## AuSn₂ in #166
rSCAN results
N(E) within ~0.2 eV of EF: 0.482 states/eV per atom
average electron speed at the Fermi level: 9.849 10⁵ m/s

## MgZr₃P in #221
PBEsol+SOC results
N(E) within ~0.2 eV of EF: 0.685 states/eV per atom